Simulation summary

Sb4Se3Te3, Cl substituting for Te (site 3 of 3) in a sheet, 1 in 6 | r²SCAN (remark: doubtful) | doped-site bond distance d$_{avg}$, averaged over the 3 nearest neighbours: 2.938 Å
trigonal Mo1 Se2 Ta1 Te2 (space group P3m1, trigonal), I dopant on a Te site (next to 3 Ta), substitution level 1/8 | r2SCAN+D3(BJ) (remark: doubtful) | doped-site bond distance d$_{avg}$, averaged over the 3 nearest neighbours: 2.841 Å
trigonal ordered WSe$_{0.5}$Te$_{1.5}$ (space group P3m1, trigonal), As dopant on a Te site (site 1 of 3), 16.7% As doping | rVV10 | doped-site bond distance d$_{avg}$, averaged over the 3 nearest neighbours: 2.567 Å | change in average atomic volume: -3.477 %
hexagonal Se1 Te1 W1 (space group P6$_3$mc, hexagonal), I dopant on a Te site, substitution level 1/8 | PBE+D3(BJ) (remark: doubtful) | doped-site bond distance d$_{avg}$, averaged over the 3 nearest neighbours: 2.765 Å
monoclinic Mo1 Nb1 O8 V1 (space group Cm, monoclinic), F dopant on an O site (site 5 of 8), 6.25% F doping | r²SCAN (remark: doubtful: the result may have an error that comes from the set-up or the analysis) | doped-site bond distance d$_{avg}$, averaged over the 3 nearest neighbours: 2.256 Å
NbWSe2Te2 (space group P3m1), As substituting for Se (next to 3 Nb), 25% As | rev-vdW-DF2 (remark: doubtful) | doped-site bond distance d$_{avg}$, averaged over the 3 nearest neighbours: 2.575 Å
Ti4N4SO (space group Cm), Si substituting for N (site 1 of 2), 1 in 12 | PBE | doped-site bond distance d$_{avg}$, averaged over the 3 nearest neighbours: 2.235 Å | change in average atomic volume: -9.039 %